| Crystal | Space group | System | Theory | Remark | Result |
|---|---|---|---|---|---|
| indium gallium zinc oxide (InGaZnO4) | P2/m, #10 | substitutional Co impurity at the Ga site (Co_{Ga}), cation-ordered cell, M = 3 μB at charge +1, M = 4 μB at charge 0 | r2SCAN + one-dimensional multiphonon theory with HSE06 coupling | the spin is unsure; a lower electronic state was found; other routes probably dominate; such values missed their lab check badly, and real capture can be far faster | direct multiphonon electron capture cross-section at 300 K, charge state +1 4.1e-18 cm²; σ_p (direct multiphonon, 300 K, q = 0) 4.7e-18 cm² |
| stack of SiO2 on diamond(111) | - | interface ID: 1 | TASK | one small model of the interface; the same calculation in HSE06 missed its lab check | valence band offset (VBM of diamond less that of amorphous SiO2) 3.92 eV; conduction band offset (CBM of amorphous SiO2 less that of diamond) 0.26 eV |
| solid Zn(C8H11N2)(Et) (C8H11N2 has SMILES CC(C)N=Cc1ccc[n-]1) | - | molecular solid crystallizing in P21/c, primitive cell containing 4 formula units | rev-vdW-DF2 | - | average zinc–nitrogen bond length 2.053 Å; average zinc–carbon bond length 1.966 Å; min. intermol. C-C dist. 3.21 Å; smallest intermolecular C–H separation 2.68 Å; smallest intermolecular N–C separation 3.15 Å; smallest intermolecular Zn–C separation 2.69 Å |
| amorphous indium-zinc oxide (2:1 In:Zn) | - | O atom (bonded to 3 In; 3.13 Å from the defect) at an O vacancy holding two H (charge 0; as two H on metals; the missing O was bonded to 4 In; nearest metals In at 2.1 Å, In at 2.2 Å, In at 2.7 Å, In at 3.0 Å and In at 3.5 Å) | HSE06 on r2SCAN geometries | such values missed their lab check; a learned potential made the glass; the structure isn't a minimum in HSE06 | oxygen-17 quadrupolar coupling C_Q 5.89 MHz |
| gas-phase fragmentation of the TiOCl⁻ anion to TiO⁻ and atomic chlorine | - | - | ωB97M-V//ωB97X-D3(BJ) | not checked against measurements | dissociation energy D_0 4.91 eV |
| gas-phase reaction Ti(C5Me5)(OiPr)3 → Ti(C5Me5)H(OiPr)2 + Me2CO | - | - | ωB97M(2)//PBE0-D3(BJ) | not checked against measurements | molar enthalpy of reaction, Δ_rH_m, at 298 K 187.4 kJ/mol |
| H2S/Co(0001), clean surface | - | associative (non-dissociative) adsorption at 1.19 nm⁻² | vdW-DF2 | the same calculation in r2SCAN+rVV10 missed its lab check; at best metastable, as a reacted form is lower in r2SCAN+rVV10 | energy of adsorption, negative when adsorption is favorable -0.39 eV |
| aqueous cleavage of the B-N bond of B(OH)2-NHB(NH2)2 (a cluster model of boron nitride) by HF with H3O⁺ | - | associative mechanism, 3 additional explicit waters, preformed etchant complex at 1 mol/L | ωB97M-V/C-PCM//B3LYP-D4 | this method missed its lab check; the change with temperature is unreliable | log10 of the Eyring rate constant per bond (s⁻¹) at 80 °C and 1 M preassociated etchant 5.5 |
| bare monoclinic HfO2(-111) | - | F atom (bonded to Hf of the surface) of reacted ClF3 (split into ClF (on O) and 2 × F (on Hf)), coverage 0.76 per nm² | PBEsol ΔSCF on r2SCAN+rVV10 geometries | not checked against measurements; other products may be lower | F 1s binding energy minus the mean 1s binding energy of the inequivalent F atoms bonded to Cl in gaseous ClF3 -3.36 eV |
| amorphous In-Ga oxide (In:Ga = 1:1) | - | Ga atom (bonded to 5 O; 3.75 Å from the defect) at an O vacancy holding one H (charge +1; as H on metal; the missing O was bonded to 2 In and 2 Ga; nearest metals In at 2.2 Å, Ga at 2.4 Å, Ga at 2.4 Å, In at 2.8 Å and Ga at 3.4 Å) | LAK on r2SCAN geometries | such values missed their lab check; a learned potential made the glass | nuclear quadrupole coupling constant C_Q of ⁷¹Ga 12.9 MHz |
| L12 ZrIr3 | - | - | RPBE | not checked against measurements | λ_ep 0.368; electron–phonon transport coupling parameter 0.382; logarithmic mean phonon energy, ω_log 15.6 meV |
| clean Mo(110) surface | - | reaction MoCl5 → MoCl4* + Cl* at a full inhibitor layer of pyrrole (bound by pyrrole → C4H4N* + ½ H2; 4.6 per nm²), 1.54 nm² periodic slab model | optB88-vdW//r2SCAN+rVV10 | not checked against measurements; the inhibitors move aside, over an unknown barrier | reaction energy from the separated reactants to the adsorbed products -1.93 eV |